r2SCAN+U predicts that Ac3Ni2MnO9 (space group P-3m1) has a Ni 3d projected DOS at the Fermi level (states/eV per Ni atom) of 0.11, a Mn 3d projected DOS at the Fermi level (states/eV per Mn atom) of 0.075, an Ac 6d projected DOS at the Fermi level (states/eV per Ac atom) of 0.001, an Ac 5f projected DOS at the Fermi level (states/eV per Ac atom) of 0.001 and an O 2p projected DOS at the Fermi level (states/eV per O atom) of 0.077. r2SCAN meta-GGA predicts that Ba₂Zn₃Al₅ (space group Ibam, orthorhombic) has a Ba 5d projected DOS at the Fermi level (states/eV per Ba atom) of 0.60, a Zn 3d projected DOS at the Fermi level (states/eV per Zn atom) of 0.013 and an Al 3p projected DOS at the Fermi level (states/eV per Al atom) of 0.40.